Calculated properties

r2SCAN predicts that RhVO4 (P-421m) has a D$_{calc}$ of 5.99 g/cm³, a decomposition energy (negative if stable) of 19 meV/atom and an atomisation energy per atom of 5.40 eV atom⁻¹.
r2SCAN predicts that the (021) TlHoW$_2$O$_8$ surface (No. 15) has a γ$_{surf}$ of 0.83 J m⁻².
r2SCAN gives PbYO (No. 129) a D$_{calc}$ of 8.22 g/cm³, an atomisation energy per atom of 5.59 eV atom⁻¹ and a DOS(E$_F$) of 0.182 per eV per atom.
r2SCAN predicts that ThPt$_{12}$ (No. 166) has an enthalpy of formation of -0.39 eV atom⁻¹.
HSE06 gives ZnHf$_2$O$_5$ (No. 63) an enthalpy of formation of -3.05 eV atom⁻¹.
r2SCAN predicts that Zr$_3$Ni$_2$Si$_3$ (No. 63) has a cell volume per atom of 15.6 Å³ per atom.
r²SCAN+U gives the (001) CuMn$_3$O$_7$ surface (No. 2) (on: cation) an adsorption energy for H$_2$O bound to a cationic metal or metalloid centre of -1.00 eV, an adsorption energy for NH$_3$ bound to a cationic metal or metalloid centre of -1.34 eV and a relative energy of adsorption ΔE$_{ad}$(H$_2$O) − ΔE$_{ad}$(NH$_3$) at a surface metal or metalloid ion of 0.34 eV.
HSE06 gives NaScS2 (R-3m) a cell volume per atom of 20.1 Å³ per atom.
r2SCAN predicts that Pb2ThO4 (I4/mmm) has a splitting between the spin-up and spin-down conduction band minima of 0.00 eV, an energy of the next band above the CBM at the same k-point, relative to the CBM of 3.04 eV, a minimum splitting between the top two valence bands near the VBM of 0.81 eV, a minimum eigenvalue of the hole effective-mass tensor of 0.66 m₀, a m$_h$* along the heaviest direction of 1.57 m₀ and an energy separation between the VBM and the opposite-spin valence band edge of 0.00 eV.
r²SCAN+D4 predicts that the (201) surface of CdP2O6N2H6 (P21) has a γ$_{surf}$ of 0.64 J m⁻².
r²SCAN+rVV10 gives LiMgVO$_4$ (No. 63) a total magnetic moment per atom of 0.00 Bohr magnetons per atom.
r²SCANh predicts that Sr$_8$Sn$_7$TeO$_{24}$ (No. 2) has a total magnetic moment per atom of 0.00 Bohr magnetons per atom.